formula, theory, remark, ΔE_ads from the free atom (negative = exothermic) [eV]
single W adatom on Mo(110) with 0.25 ML Ti substituted into the top layer, r2SCAN+rVV10, this method missed its lab check on metal adatoms; the added element's arrangement is assumed, -6.484
a single Ge adatom on Al(100), r2SCAN+rVV10, not checked against measurements, -4.345
a single Ni adatom on Ni(111) under 3% of biaxial tension, r2SCAN+rVV10, this method missed its lab check on metal adatoms, -3.574
"single Al adatom on bare CoSi2(111), ending in a Si-Co-Si trilayer", rev-vdW-DF2, the same calculation in r2SCAN+rVV10 missed its lab check on metal adatoms, -4.044
single Au adatom on 3% biaxially tensile-strained Co(0001), r2SCAN+rVV10, this method missed its lab check on metal adatoms, -3.625
isolated Ge adatom on Zr(0001), RPBE, not checked against measurements; the program warned about an electronic state; the slab's magnetism may be an artefact, -4.120
a single Ag adatom on bare anatase TiO2(101), GGA-PBEsol, the same calculation in r2SCAN+rVV10 missed its lab check on metal adatoms, -1.162
isolated Bi adatom on Rh(100), r2SCAN+rVV10, this method missed its lab check on metal adatoms; the program warned about an electronic state, -5.039
isolated V adatom on Ru(0001), GGA-PBEsol, the same calculation in r2SCAN+rVV10 missed its lab check on metal adatoms, -5.944
isolated Mg adatom on Ta(110), RPBE, the same calculation in r2SCAN+rVV10 missed its lab check on metal adatoms, -1.735
single adatom of Re on a one-layer-thick MoTe₂ sheet, GGA-PBEsol, "the same calculation in r2SCAN+rVV10 missed its lab check on metal adatoms; the adatom is metastable, as it's lower once it enters or rearranges the surface", -2.061
single tantalum adatom supported on monolayer ZrS₂ in the 1T phase, HSE06+D3(BJ)//r2SCAN+rVV10, the same calculation in r2SCAN+rVV10 missed its lab check on metal adatoms, -5.823